| Crystal | Symmetry | Functional | Mean Bader charge (Pd) [e] | Mean Bader charge (Te) [e] |
|---|---|---|---|---|
| kotulskite (PdTe) | P63/mmc | r2SCAN | -0.11 | 0.11 |